At the r²SCAN level, monoclinic SnGeBi2Se5 in Cm, #8 shows a volume of 29 Å^3/atom.
At the PBEsol level, a (010)-oriented surface of monoclinic SrLaCuSe3 in P21/m, #11 (film thickness 8.2 Å) shows a theoretical bandgap of 1.5 eV.
At the HSE06 level, a (110)-oriented surface of tetragonal Nb5Ru in P4/mmm, #123 (film thickness 4.5 Å) shows a theoretical bandgap of 0.0 eV.
At the LDA level, the (100) surface of Sn2Te5 in C2/m (11.7 Å film) shows a theoretical minimum direct energy gap of 0.758 eV.
According to PBEsol, monoclinic Co2Pt3Ni4 in C2/m, #12 has a heat of formation of -0.1 eV/atom.
At the PBEsol level, an Au atom occupying a Cu lattice site (next to 8 Al, 4 Cu and 2 Ni) in orthorhombic PtNi2Cu3Al6 in Fmm2, #42 (1 in every 6 substituted) shows an a of 5.931 Å, a lattice parameter b of 5.959 Å, a unit cell dimension c of 17.65 Å, a ⟨d⟩ from the doped site to its 14 NNs of 2.783 Å and an atomic volume change ΔΩ/Ω_0 of 2.005 %.
According to WC, a (010)-oriented surface of monoclinic Li2TiO3 (lithium metatitanate) in C2/c, #15 (film thickness 8.6 Å) (remark: doubtful: it includes the strain energy of another functional's geometry) has a surface energy per unit area of 2.2 J/m2.
According to PET-MAD-S 1.6 (machine-learned potential), Ga substituting for Sn (site 1 of 2) in a sheet of Sn3Se4 (1 in 12) (remark: doubtful: the cells may differ in a second way, such as a distortion that only some of them made, so their differences needn't come from the stated change) has a substitution energy E_sub of -0.4 eV.
According to HISS, a (001)-oriented surface of orthorhombic Pd8AuIn2 in Immm, #71 (film thickness 18.0 Å) has a vacuum work function of 4.8 eV.
At the r²SCAN level, a Mg atom occupying a Bi lattice site in hexagonal Bi2Ge3O9 in P63/m, #176 (1 in every 4 substituted) shows an a of 6.834 Å, a unit cell dimension c of 10.11 Å, a ⟨d⟩ from the doped site to its 3 NNs of 1.990 Å and an atomic volume change ΔΩ/Ω_0 of -2.762 %.
At the r²SCAN level, monoclinic Cu4Al2InGaO8 in C2/m, #12 shows a heat of formation of -1.8 eV/atom.
According to HSE06, a neutral Sn-on-W antisite defect (next to 1 S and 5 Se) in monoclinic W3SnS4Se4 in Pm, #6 (24 atoms per supercell) has an electronic density of states near the Fermi level (within about 0.4 eV) of 0.284 states/eV per atom.
According to optB88-vdW, a neutral La monovacancy in tetragonal BaMg3La2 in P4/mmm, #123 (relative to the pure elements, supercell of 24 atoms) (remark: doubtful: it includes the strain energy of another functional's geometry) has a defect formation enthalpy ΔH_f of 1.6 eV.
At the r²SCAN level, Pd substituting for Cu in TbCu4In in F-43m (1 in 16) shows an electronic density of states near the Fermi level (within about 0.4 eV) of 0.417 states/eV per atom, a spin polarization P close to the Fermi level of -19.64 %, a total spin moment per cell of 24.39 Bohr magnetons and a maximum atom-resolved spin moment of 5.860 Bohr magnetons.
According to r2SCAN+D3(BJ), a neutral Au-on-Te antisite defect in tetragonal LiLa2AuO2Te2 in P-4m2, #115 (32 atoms per supercell) (remark: doubtful) has a total spin moment per cell of 0.333 Bohr magnetons and a maximum atom-resolved spin moment of 0.027 Bohr magnetons.
At the BEEF-vdW level, triclinic Ti13Co2 in P-1, #2 shows an electronic density of states near the Fermi level (within about 0.4 eV) of 1.313 states/eV per atom.
According to HSE06, Zr substituting for La in LaPd in Pnma (12.5% Zr) has an electronic density of states near the Fermi level (within about 0.4 eV) of 0.602 states/eV per atom.
At the r²SCAN level, Ca2AgAuPb4 in P-4m2 shows a volume of 26 Å^3/atom.
At the PBEsol level, tetragonal Rb2TlFeO4 in I-4, #82 (remark: not the ground state) shows a net magnetization of 0.6 Bohr magnetons per atom.
At the HISS level, a Sn atom occupying a Si lattice site in monoclinic ZrSiP2 in Pm, #6 (14.3% Sn substitution) shows an electronic density of states near the Fermi level (within about 0.4 eV) of 0.045 states/eV per atom.
According to r2SCAN+SOC, the (010) surface of Y2PdGe in Amm2 (11.6 Å film) (remark: doubtful: it includes the strain energy of another functional's geometry) has a surface energy per unit area of 1.4 J/m2.
At the HISS level, In substituting for Mg (site 5 of 5) in Mg15Y in P-6m2 (1 in 30) shows an electronic density of states near the Fermi level (within about 0.4 eV) of 0.382 states/eV per atom.
At the MACE-MPA-0 (machine-learned potential) level, Fe substituting for Pd (site 4 of 4) in Zr2Pd9Zn in P4/mmm (1 in 36) shows a substitution energy E_sub of 1.1 eV.
At the PBEsol level, Zr2FeSi2 in P4/mbm shows a volume of 16 Å^3/atom.
According to PBEsol, an Al atom occupying a Pb lattice site (site 1 of 2) in triclinic Pb2VO2F5 in P-1, #2 (1 in every 8 substituted) has a total spin moment per cell of 1 Bohr magnetons and a maximum atom-resolved spin moment of 0.652 Bohr magnetons.
At the r²SCAN level, an Ag atom occupying a Pd lattice site in tetragonal Nb2Pd in P4/nmm, #129 (1 in every 8 substituted) shows a substitution energy E_sub of 1.1 eV.
According to r²SCAN, orthorhombic Li3Bi (trilithium bismuthide) in Cmcm, #63 has a theoretical bandgap of 0.7 eV. Experimentally, Li3Bi (Fm-3m) has a band gap of 0.7 eV (thermal gap).
At the HSE12s level, tetragonal Ta5W4Al in P4/mmm, #123 shows a theoretical bandgap of 0.0 eV.
According to HSE06, an In atom occupying a Mg lattice site (next to 4 Au, 4 Ir and 6 Mg) in tetragonal Mg3IrAu2 in P4/mmm, #123 (1 in every 12 substituted) has an electronic density of states near the Fermi level (within about 0.4 eV) of 0.222 states/eV per atom.
According to PBEsol, a (010)-oriented surface of monoclinic La3NTeSe in P21/m, #11 (film thickness 8.4 Å) has a surface energy per unit area of 0.9 J/m2.
At the MS2 level, monoclinic CaMg2Al2N4 in Cm, #8 shows a strong-absorption onset (α = 10 μm⁻¹) of 3.818 eV, a reflectance at 589 nm of 16.11 %, a real refractive index (589 nm) of 2.341, an Im(ñ) at 589 nm of 0.000, a real refractive index (193 nm) of 2.027 and an Im(ñ) at 193 nm of 1.185.
According to HSE06, monoclinic MgHgPb2S2Se2 in P2/m, #10 (remark: doubtful: the cell and its end members may not have kept one structure) has a ΔE_mix vs. P2/m MgPbSSe and P2/m HgPbSSe of 27.45 meV per atom.